DFT results

- monoclinic Mo9Ta2 in C2/m: r2SCAN meta-GGA formation energy -0.1 eV per atom
- monoclinic Ta3Si4Ge2 in C2: PET-OMAD-S (machine-learned potential) formation energy -0.5 eV per atom
- rhombohedral SbInSeTe2 in R3m: MACE-MPA-0 (machine-learned potential) (remark: doubtful: it includes the strain energy of another functional's geometry) formation energy -0.3 eV per atom
- trigonal ordered Cd0.25Hg0.75S0.625Se0.375 in P3m1: DFT (PBEsol) formation energy -0.3 eV per atom
- tetragonal Ga2In in I4/mmm: RPA@r2SCAN formation energy 0.1 eV per atom
- cubic WNi in Pm-3m: SCAN+rVV10 formation energy 0.4 eV per atom
- ErSeBr in Pmmn: MS-B86bl (remark: not the ground state; doubtful: it includes the strain energy of another functional's geometry) formation energy -1.9 eV per atom
- WIr5Al4 in P4/mmm: DFT (PBEsol) formation energy -0.8 eV per atom
- monoclinic PtWTaS6 in Cm: PET-MAD-S 1.6 (machine-learned potential) (remark: doubtful: it includes the strain energy of another functional's geometry) formation energy -0.8 eV per atom
- orthorhombic BiSbO4 in Cmmm: DFT-LDA formation energy -1.4 eV per atom
- tetragonal BiIn2Te in P4/mmm: PET-OMat-S (machine-learned potential) formation energy -0.1 eV per atom
- rhombohedral ordered Sc0.2In0.4Al0.4N in R3m, 30% unlike-species pairs, R3m ordering: PET-OMat-S (machine-learned potential) formation energy -0.8 eV per atom
- FeZn2InN in P4/mmm: DFT (PBEsol) (remark: not the ground state) formation energy 0.3 eV per atom
- Y2ZrO2 in I4/mmm: DFT (PBEsol) formation energy -2.0 eV per atom
- Mg3Sc2O6 in R3m: DFT (PBEsol) formation energy -3.1 eV per atom
- orthorhombic Hf2AgCuK2S6 in Amm2: GAM (remark: doubtful: it includes the strain energy of another functional's geometry) formation energy -0.9 eV per atom
- Cd3Zn5S4Se4 in P3m1: DFT-LDA (remark: doubtful: it includes the strain energy of another functional's geometry) formation energy -0.7 eV per atom
- Ti2PtNiGe2 in R3m: DFT (PBEsol) formation energy -0.8 eV per atom
- tetragonal Pb4CaS5 in I4/m: HSE06 hybrid DFT formation energy -0.9 eV per atom
- cubic ordered SrZr0.5Ti0.5O3 in Fm-3m: HSE06 hybrid DFT (remark: doubtful: it includes the strain energy of another functional's geometry) formation energy -3.3 eV per atom
- hexagonal Al3NiCoIrZr3 in P-62c: mBEEF formation energy -0.8 eV per atom
- trigonal ordered Sn0.125Ge0.8125Si0.0625 in P3m1: DFT (PBEsol) formation energy 0.0 eV per atom
- trigonal SnHg2S2Te in P3m1: DFT (PBEsol) formation energy -0.2 eV per atom
- SbAsSe4 in P-1: PET-OMAD-S+D3(BJ) (machine-learned potential) formation energy -0.1 eV per atom
- trigonal TaMo2VSe8 in P3m1: r2SCAN+rVV10 formation energy -0.8 eV per atom
- orthorhombic C4H6N2S2Pb in Pmmn: SevenNet-0+D3(BJ) (machine-learned potential) formation energy 0.0 eV per atom
- rhombohedral OsCdBr6 in R-3: PET-OMAD-S (machine-learned potential) formation energy -0.5 eV per atom
- In3TiCu2O6 in C2/m: DFT (PBEsol) (remark: doubtful) formation energy -1.2 eV per atom
- BeSnPAs in I212121: r2SCAN meta-GGA (remark: doubtful: it includes the strain energy of another functional's geometry) formation energy -0.3 eV per atom
- orthorhombic PbHg3CdSe5 in Imm2: r2SCAN meta-GGA formation energy -0.4 eV per atom
- RuNiGe2Si2 in R-3m: SevenNet-l3i5 (machine-learned potential) formation energy -0.2 eV per atom
- rhombohedral Sn4CuPd2 in R-3m: PET-MAD-S 1.6 (machine-learned potential) formation energy -0.3 eV per atom